Simulation summary

* BiLa6Sb3Te2 (space group #2), neutral vacant tellurium site, 36-atom cell, from the pure elements: DFT-LDA (remark: doubtful: it includes the strain energy of another functional's geometry) E_form 4.41 eV
* SnK2Br4 (space group #12), (1 1 0)-oriented surface, 8.1 Å film: mBEEF valence band maximum below the vacuum level 6.29 eV
* calcium titanate-type magnesium aluminum oxide: r²SCAN ΔEf -3.22 eV per atom [measured: MgAl2O4 (spinel, Fd-3m): formation enthalpy = -2299.1 kJ/mol (298.15 K, about 15% inversion)]
* Zn12Hg3S3As2Se10 (space group #8), far pair: optB86b-vdW computed widest band gap in the vicinity of the Fermi level 0.434 eV, computed highest occupied to lowest unoccupied eigenvalue gap 0.000 eV
* Pd3Au4 (space group Immm), (010) surface, 7.9 Å film: HSE computed bandgap energy 0.00 eV
* ZrPd6Au2 (space group C2/m): BLYP DOS within ~0.2 eV of EF 0.399 states/eV per atom
* Sr6Pt2Au (space group P-31m), (10-10) surface, 12.9 Å film: PET-MAD-S 1.6 (machine-learned potential) surface energy 0.72 J/m^2
* RhFeSrAs2 (space group #119): DFT-LDA DOS within ~0.4 eV of EF 0.540 states/eV per atom